{"compound": "trigonal AlGaN2", "space_group": "P3m1, no. 156", "system": "superlattice with a 3 + 3 repeat", "method": "hybrid DFT (HSE06)", "computed band-gap energy [eV]": 3.81}
{"compound": "tetragonal Ir4Rh", "space_group": "I4/m, no. 87", "method": "MS-B86bl", "electronic DOS in a window of about ±0.4 eV centered on the Fermi energy [states/eV per atom]": 1.003}
{"compound": "monoclinic Nb2Mo5W5", "space_group": "P2/m, no. 10", "system": "superlattice with a 1 + 1 repeat", "method": "PET-OMat-S (machine-learned potential)", "bulk modulus B0 [GPa]": 256}
{"compound": "MgVIrZn", "space_group": "F-43m", "method": "DFT-LDA", "computed band-gap energy [eV]": 0.00}